Q: What does PBEsol on HSE06 geometries give for Ag incorporated on the Mg sublattice (AgMg) in rock-salt magnesia (charge +1, spin 1, about Oh symmetry, nucleus: Mg with 6 O at 2.06 to 2.11 Å, 4.25 Å from the atom with the most spin, mean of 6 alike) (remark: the isotropic part lacks core polarization)?
A: The A_iso(²⁵Mg) is -1.12 MHz and the b(²⁵Mg) = (A∥ − a)/2 is -0.27 MHz.

Task: estimate the DD-PBE0 on HSE06 geometries result for the Mg-Sc pair (MgHf–ScHf) in m-hafnium dioxide (charge 0, spin 1/2, about C1 symmetry, nucleus: Mg with 7 O at 2.00 to 2.44 Å, part of the defect, 2.44 Å from the atom with the most spin) (remark: the isotropic part lacks core polarization).
Answer: A_iso(²⁵Mg) 0.88 MHz and b(²⁵Mg) = (A∥ − a)/2 -0.25 MHz

Task: estimate the r2SCAN on HSE06 geometries result for the Mg-P pair (MgSi–PC) in 4H-silicon carbide (4H polytype, charge +1, spin 1, on the quasi-cubic site of C and the quasi-cubic site of Si, about Cs symmetry, nucleus: Mg with 4 C at 2.02 to 2.44 Å and 1 P at 2.36 Å, part of the defect, 2.11 Å from the atom with the most spin) (remark: the isotropic part lacks core polarization).
Answer: A_iso(²⁵Mg) -2.05 MHz and b(²⁵Mg) = (A∥ − a)/2 -1.37 MHz